Simulation summary

formula; symmetry; system; theory; remark; result; experimental value
O₃PbS; P2₁/m, no. 11; shear strain of +3.6% between the [010] and [100] directions; DFT-r2SCAN; -; mean electron effective mass 0.71 electron masses; -
YbNiAs; P-62m; at 6 GPa; DFT-PBEsol; -; volume 15.6 Å³ per atom; -
AsGaO₃; R3m, no. 160; -; r2SCAN+D3(BJ); -; mean electron effective mass 0.38 electron masses; -
AlIrLu; P6̄2m, no. 189; -; PET-OMat-S (machine-learned potential); -; lowest optical phonon at the zone centre (negative if imaginary) 78.00 cm⁻¹; -
Co₂MoPt; I4/mmm, no. 139; -; MACE-MPA-0 (machine-learned potential); -; "shear modulus (Hill average) 134.2 GPa; Young's modulus (Hill average) 345.4 GPa; elastic constant C11 378.3 GPa; elastic constant C12 210.5 GPa; elastic constant C13 209.3 GPa; elastic constant C33 421.9 GPa"; -
AgAlSe₂; Ibam, no. 72; -; DFT-HSE06; doubtful: it relaxed to a cell whose proportions differ from the given one's by over 8%; "theoretical smallest direct gap 2.952 eV; hole mass (harmonic mean over directions) 1.523 m_e"; AgAlSe2 (chalcopyrite, I-42d): band gap 2.55 eV
Cs3NaTe4; Immm; +1.6% uniaxial strain along [001]; DFT-HSE06; -; volume 50.1 Å³ per atom; -
Fe₃NiO₆; Cmmm, no. 65; -4.5% axial strain in the [001] direction; AM05; -; net magnetic moment 0.40 μB per atom; -